Calculated properties

formula, symmetry, system, functional, remark, result
tetragonal Zr2Ga, No. 140, r2SCAN lattice parameters and atomic positions, PBEsol + Boltzmann transport with a constant relaxation time, the same calculation in r2SCAN missed its lab check on Hall coefficients for a constant mean free path, ordinary low-field Hall coefficient RH for B ∥ a at 295 K (negative for electrons) 1.21 ×10⁻¹⁰ m³/C; low-field ordinary Hall coefficient RH at 295 K for B ∥ c 3.83 ×10⁻¹⁰ m³/C; directionally averaged low-field Hall coefficient R0 at T = 295 K 2.08 ×10⁻¹⁰ m³/C
"anion dissociation (SiBrI3⁻ → SiBrI2 + I⁻, gas phase)", -, -, ωB97M-V//ωB97X-D3(BJ), not checked against measurements, reaction energy for dissociation at 0 K 1.62 eV
dissociation of adsorbed PFO into adsorbed PF and O on Rh(211), -, -, RPBE//rev-vdW-DF2, not checked against measurements, ΔE of reaction with adsorbates at infinite separation -0.50 eV
NH2* on rutile SnO2(110) fluorinated with 4.7 on-top and 4.7 bridging F per nm², -, "intact molecule, surface coverage 0.78 nm^-2", HSE06-D3//r2SCAN+rVV10, not checked against measurements; depends on the slab's thickness, adsorption energy E_ads (negative = exothermic) -0.83 eV